We ran HSE06 hybrid DFT on the (Al<sub>Si</sub>–C<sub>Si</sub>) defect complex in α-quartz silicon dioxide (charge +1, spin 1, about C1 symmetry, nucleus: Si with 4 O at 1.60 to 1.66 Å, 1.66 Å from the atom with the most spin) and found that its spin-up minus spin-down electron count in the atom's Voronoi cell is -0.004 electrons, its s-orbital spin population in the atom's PAW sphere is -0.004 electrons, its p-orbital spin population in the atom's PAW sphere is -0.009 electrons and its N<sub>d</sub>↑ − N<sub>d</sub>↓ in the atom's PAW sphere is 0.002 electrons.
When an O atom (bonded to 2 Ga and 2 Zn; 3.72 Å from the defect) at an O vacancy (charge +2; the missing O was bonded to 1 In, 1 Ga and 1 Zn; nearest metals Ga at 2.3 Å, In at 2.5 Å, Zn at 2.7 Å, Ga at 2.7 Å and Ga at 3.2 Å) in InGaZnO<sub>4</sub> with an amorphous structure is calculated with r2SCAN meta-GGA (remark: such values missed their lab check; a learned potential made the glass; the sign means little, as η is near 1), the oxygen-17 quadrupolar coupling C_Q is -3.31 MHz and the asymmetry parameter of the nuclear quadrupole interaction is 0.94.